| Compound | Space group | Case | Theory | Remark | Result |
|---|---|---|---|---|---|
| diamond cubic silicon | Fd$\bar{3}$m | Se$_\text{Si}$–Ni$_\text{i}$ complex, M$_{tot}$ = 1 μ_B at q = +1, M$_{tot}$ = 0 μ_B at q = 0 | DD-r2SCAN | such values missed their lab check | classical (Franck-Condon) emission energy for radiative electron capture at charge +1 0.36 eV; Franck-Condon photoionization energy for electron release from charge 0 0.45 eV; vertical emission energy for radiative hole capture at charge state 0 0.70 eV; vertical optical transition energy for hole ionization at q = +1 0.79 eV |
| monoclinic hafnium oxide | P2$_1$/c | Ti$_\text{Hf}$–Li$_\text{i}$ complex, M$_{tot}$ = 1 μ_B at q = 0, M$_{tot}$ = 2 μ_B at q = -1 | DD-r2SCAN | the host also self-traps holes; such values missed their lab check | vertical emission energy for radiative hole capture at charge state -1 4.28 eV; vertical optical transition energy for hole ionization at q = 0 6.21 eV |
| α-quartz SiO2 | P3221 | B on Si's site next to Ge on Si's site, net spin 1 μB at charge 0 and 0 μB at charge -1 | HISS | such values missed their lab check | classical (Franck-Condon) emission energy for radiative electron capture at charge 0 3.86 eV; Franck-Condon photoionization energy for electron release from charge -1 7.91 eV; vertical emission energy for radiative hole capture at charge state -1 1.06 eV; vertical optical transition energy for hole ionization at q = 0 5.11 eV |
| anatase titanium dioxide | - | Cr$_\text{Ti}$, M$_{tot}$ = 1 μ_B at q = +3, M$_{tot}$ = 2 μ_B at q = +2 | HSE06 | the same atoms are lower as another defect; the spin is unsure; such energies were too low in their lab check | classical (Franck-Condon) emission energy for radiative electron capture at charge +3 1.82 eV |
| α-Al2O3 | R-3c | Ni on Al's site, net spin 1 μB at charge 0 and 2 μB at charge -1 | DD-r2SCAN | a lower electronic state was found; such values missed their lab check | classical (Franck-Condon) emission energy for radiative electron capture at charge 0 6.08 eV; Franck-Condon photoionization energy for electron release from charge -1 8.85 eV; vertical emission energy for radiative hole capture at charge state -1 1.30 eV; vertical optical transition energy for hole ionization at q = 0 4.07 eV |
| 4H-silicon carbide | - | N$_\text{C}$–O$_\text{C}$ complex, C(h)–C(h) pair, M = 1 μB (q = +2), M = 0 μB (q = +1), metastable at q = +1 | r²SCAN | the pair isn't bound at some charges; such energies were too low in their lab check | classical (Franck-Condon) emission energy for radiative electron capture at charge +2 0.58 eV; Franck-Condon photoionization energy for electron release from charge +1 2.26 eV; vertical emission energy for radiative hole capture at charge state +1 0.35 eV; vertical optical transition energy for hole ionization at q = +2 2.02 eV |
| monoclinic gallium oxide | - | Zr$_\text{Ga}$–V$_\text{O}$ complex, Ga site: 6-fold O coordination, mean distance 2.00 Å, O site: 3-fold Ga coordination, mean distance 1.87 Å, net moment 0 μB (q = +1) and 1 μB (q = 0) | HISS | the pair isn't bound at some charges; the host also self-traps holes; such values missed their lab check | vertical emission energy for radiative hole capture at charge state 0 3.50 eV |
| wurtzite gallium nitride | P6$_3$mc | Be$_\text{Ga}$–V$_\text{Ga}$ complex, M$_{tot}$ = 2 μ_B at q = -2, M$_{tot}$ = 1 μ_B at q = -3 | HISS | the pair isn't bound at some charges; such values missed their lab check | classical (Franck-Condon) emission energy for radiative electron capture at charge -2 0.72 eV; Franck-Condon photoionization energy for electron release from charge -3 2.16 eV; vertical emission energy for radiative hole capture at charge state -3 1.90 eV; vertical optical transition energy for hole ionization at q = -2 3.33 eV |
| ordered Hf$_{0.5}$Zr$_{0.5}$O$_2$ | Pc | N$_\text{i}$, M$_{tot}$ = 0 μ_B at q = -1, M$_{tot}$ = 1 μ_B at q = -2 | DD-r2SCAN | one charge is never the lowest (negative U); the host also self-traps holes; such values missed their lab check | vertical emission energy for radiative hole capture at charge state -2 1.42 eV |
| ZB gallium arsenide | - | Ga$_\text{As}$–V$_\text{As}$ complex, net magnetization 1 μB (q = 0), 0 μB (q = -1), metastable geometry for q = -1 | r²SCAN | such energies were too low in their lab check | classical (Franck-Condon) emission energy for radiative electron capture at charge 0 0.39 eV; Franck-Condon photoionization energy for electron release from charge -1 0.72 eV; vertical emission energy for radiative hole capture at charge state -1 0.23 eV; vertical optical transition energy for hole ionization at q = 0 0.57 eV |
| wurtzite zinc oxide | - | C$_\text{O}$, net magnetization 1 μB (q = +3), 0 μB (q = +2), metastable geometry for q = +3 | DD-r2SCAN | one charge is never the lowest (negative U); such values missed their lab check | classical (Franck-Condon) emission energy for radiative electron capture at charge +3 0.80 eV; Franck-Condon photoionization energy for electron release from charge +2 2.93 eV; vertical emission energy for radiative hole capture at charge state +2 0.42 eV; vertical optical transition energy for hole ionization at q = +3 2.55 eV |
| monoclinic ZrO2 | P21/c | Ir on Zr's site, net spin 1 μB at charge -2 and 0 μB at charge -3 | HSE06 | one charge is never the lowest (negative U); the host also self-traps holes; such energies were too low in their lab check | vertical emission energy for radiative hole capture at charge state -3 3.06 eV; vertical optical transition energy for hole ionization at q = -2 4.81 eV |
| β-silicon nitride | P6$_3$/m | B$_\text{Si}$–C$_\text{N}$ complex, N site in a shell of 3 Si, mean radius 1.73 Å, charge states 0 and -1 with net moments of 0 μB and 1 μB respectively | HISS | such values missed their lab check | classical (Franck-Condon) emission energy for radiative electron capture at charge 0 0.78 eV; Franck-Condon photoionization energy for electron release from charge -1 5.57 eV; vertical emission energy for radiative hole capture at charge state -1 1.06 eV; vertical optical transition energy for hole ionization at q = 0 5.85 eV |